{"compound": "vanadium(III) oxide bromide", "space_group": "Pmmn, No. 59", "system": "nanosheet, 2 monolayers", "method": "PBE+D3(BJ)", "work function Φ [eV]": 4.94}
{"compound": "Al₂YInN₄", "space_group": "P-42m, No. 111", "system": "neutral antisite aluminum on the yttrium sublattice, relative to the pure elements, supercell of 32 atoms", "method": "PET-OMat-S (machine-learned potential)", "energy of formation [eV]": -0.19}
{"compound": "RhAsI", "space_group": "P3m1, No. 156", "system": "nanosheet, 3 monolayers", "method": "PBE+D3(BJ)", "density of states N(E) averaged over approximately EF ± 0.2 eV [states/eV per atom]": 0.555}
{"compound": "EuPb3Te4", "space_group": "Pm-3m", "method": "SevenNet-0 (machine-learned potential)", "formation enthalpy [eV/atom]": -0.76}
{"compound": "ordered GaP₀.₅Sb₀.₅(100) surface", "space_group": "Pmn2₁, No. 31", "system": "8.3 Å thick film", "method": "MACE-MPA-0+D3(BJ) (machine-learned potential)", "surface energy [J m-2]": 0.61}
{"compound": "nickel disilicide(111) surface", "space_group": "Fm-3m, No. 225", "system": "12.4 Å thick film", "method": "DFT (LDA)", "mean nearest-neighbour (NN) spacing [Å]": 2.302, "slab thickness between the outermost nuclei [Å]": 10.63, "closest atom–atom distance [Å]": 2.283}
{"compound": "hR6-calcium disilicide", "system": "substitutional lanthanum impurity at the calcium site, site fraction 1/8", "method": "PBE+D3(BJ)", "density of states N(E) averaged over approximately EF ± 0.4 eV [states/eV per atom]": 0.242}
{"compound": "SnAgLi₂", "space_group": "Fm-3m, No. 225", "system": "neutral tin vacancy, relative to the pure elements, supercell of 32 atoms", "method": "DFT (LDA)", "remark": "doubtful: it includes the strain energy of another functional's geometry", "energy of formation [eV]": 1.21}
{"compound": "chalcopyrite CuGaSe2", "space_group": "I-42d", "system": "(110) surface, 7.9 Å film", "method": "PBE+D3(BJ)", "ionization potential [eV]": 5.05}
{"compound": "HgCdSSe", "space_group": "P3m1, No. 156", "method": "DFT-PBE", "remark": "without LO-TO splitting", "highest phonon wavenumber at q = 0 (without LO–TO splitting) [1/cm]": 232}
{"compound": "SnSi7C6Ge2", "space_group": "Pm", "system": "P substituting for Si (site 4 of 7), 1 in 14", "method": "DFT-r2SCAN", "density of states N(E) averaged over approximately EF ± 0.4 eV [states/eV per atom]": 0.119}
{"compound": "In5As4Sb", "space_group": "Cm", "system": "Pb substituting for In (site 1 of 5), 20% Pb", "method": "DFT-PBEsol", "a-axis lattice constant [Å]": 14.79, "unit-cell parameter b [Å]": 4.416, "cell length c [Å]": 10.87, "mean dopant–neighbour distance over the 4 closest atoms [Å]": 2.801, "relative change in volume per atom [%]": 4.652}
{"compound": "Ru3Rh2Al5", "space_group": "C2/m", "method": "DFT-PBEsol", "formation enthalpy [eV/atom]": -0.83}
{"compound": "NbSiC2", "space_group": "P63mc", "system": "(10-10) surface, 5.5 Å film", "method": "DFT-PBE", "work function Φ [eV]": 3.60}
{"compound": "ordered Ge₀.₅Si₀.₅O₂(100) surface", "space_group": "Pmn2₁, No. 31", "system": "4.2 Å thick film", "method": "DFT-PBE", "ionization potential [eV]": 7.22}
{"compound": "NiFeF₄", "space_group": "Cmmm, No. 65", "system": "neutral fluorine vacancy (next to 1 Fe and 2 Ni), supercell size: 24 atoms", "method": "DFT-PBE", "mean radial shift ⟨Δr⟩ of the defect's first neighbours (negative if inward) [Å]": -0.050, "largest displacement of a host atom [Å]": 0.124}
{"compound": "Mg3Al2N4", "space_group": "C2/c", "system": "neutral Al interstitial, 36-atom cell, from the pure elements", "method": "vdW-DF-C09", "remark": "doubtful: it includes the strain energy of another functional's geometry", "energy of formation [eV]": 5.88}
{"compound": "ordered In₀.₅Ga₀.₅S", "space_group": "R3m, No. 160", "system": "nanosheet, 3 monolayers", "method": "DFT (LDA)", "remark": "doubtful", "ionization potential [eV]": 6.35}
{"compound": "pyrite-type palladium diarsenide(001) surface", "system": "11.9 Å thick film", "method": "DFT (LDA)", "mean nearest-neighbour (NN) spacing [Å]": 2.419, "slab thickness between the outermost nuclei [Å]": 9.957, "closest atom–atom distance [Å]": 2.392}
{"compound": "ordered IrIn₁.₂₅Ga₀.₇₅", "space_group": "P-43m, No. 215", "method": "TPSS", "density of states N(E) averaged over approximately EF ± 0.4 eV [states/eV per atom]": 0.441}
{"compound": "Zn₆Se₂STe₃", "space_group": "P31m, No. 157", "method": "DFT-PBEsol", "average electron effective mass [mₑ]": 0.10}
{"compound": "MoTe2", "space_group": "P21/m", "system": "sheet, 1 layer", "method": "DFT (LDA)", "formation enthalpy [eV/atom]": -0.15}
{"compound": "lithium metahafnate(010) surface", "space_group": "C2/c, No. 15", "system": "4.5 Å thick film", "method": "DFT-PBEsol", "surface energy [J m-2]": 2.93}
{"compound": "Bi2Sb2Se3Te3", "space_group": "Cm", "system": "sheet, 1 layer", "method": "HSE06@PBE", "remark": "doubtful", "ionization potential [eV]": 5.76}